First-principles data

We ran HSE06 on cadmium on the antimony site in a sheet of Cu₂Sb₂S₅ (1 of 8 replaced) (remark: doubtful: the cells may differ in a second way, such as a distortion that only some of them made, so their differences needn't come from the stated change) and found that its energy of substitution is -0.1 eV.
When Ta₈NiB₆ [Amm2] (close dopant pair) is calculated with r²SCAN+SOC (remark: doubtful: it includes the strain energy of another functional's geometry), the binding energy E_b of the defect pair (negative for attraction) is -0.586 eV.